Calculated properties

| compound | symmetry | system | method | DOS within ~0.4 eV of E_F [states/eV per atom] |
|---|---|---|---|---|
| NbMo₂ | Fmmm, #69 | tantalum atom occupying a niobium lattice site, 25% Ta | DFT-PBEsol | 0.613 |
| FeB-type TiSi | Pnma, #62 | vanadium atom occupying a titanium lattice site, 25% V | DFT (r2SCAN) | 0.483 |